Computed values

Task: estimate the DFT-PBE result for WZrBi2O8 [#5] ((010) biaxial strain, ε_∥ = +2.4%, ε_⊥ = 0) (remark: doubtful).
Answer: mean electron effective mass 0.86 m_e

Task: estimate the PBE+D3(BJ) result for In4TeSeS2 [#156] (remark: doubtful: the gap is so narrow that the bands may be inverted).
Answer: mean electron effective mass 0.08 m_e

Task: estimate the DFT-PBEsol result for AlFeBi2O6 [#146] (+2.25% shear, axes [1-100] and [0001]) (remark: doubtful).
Answer: mean electron effective mass 5.19 m_e

Q: What does DFT-r2SCAN give for Zn2Al2O5 [P63/mmc]?
A: The mean electron effective mass is 0.33 m_e.

Task: estimate the mBJ result for Ge5HfN8 [#6].
Answer: mean electron effective mass 0.32 m_e

Task: estimate the LAK result for Hf2ZrSiO8 [C222].
Answer: mean electron effective mass 0.86 m_e

Task: estimate the DFT-PBEsol result for MoW2O9 [#65] (uniaxial strain ∥ [010]: -2.4%) (remark: doubtful: the gap is so narrow that the bands may be inverted).
Answer: mean electron effective mass 0.22 m_e

Task: estimate the DFT-PBEsol result for Zr2Pb3S7 [#139] (remark: doubtful: the gap is so narrow that the bands may be inverted).
Answer: mean electron effective mass 0.28 m_e

Q: What does DFT-PBE give for CuLiH2 [#166] (C2/m starting geometry)?
A: The mean electron effective mass is 0.15 m_e.

Task: estimate the DFT-PBE result for Al2InSc3N6 [#99].
Answer: mean electron effective mass 0.25 m_e

Task: estimate the DFT-PBEsol result for Mg3Cd3S4Se2 [Cm] (+3.38% shear strain between [010] and [001]) (remark: doubtful).
Answer: mean electron effective mass 0.26 m_e

Task: estimate the DFT-PBEsol result for HfTiS4 [P-4m2] (remark: doubtful: the gap is so narrow that the bands may be inverted).
Answer: mean electron effective mass 0.10 m_e